Al<sub>4</sub>PN<sub>3</sub> (Cm) by HSE03 -> computed E<sub>g</sub> (direct) 1.121 eV
Zn<sub>3</sub>MgS<sub>3</sub>Se (Pm) by DFT (PBE) -> computed E<sub>g</sub> (direct) 1.926 eV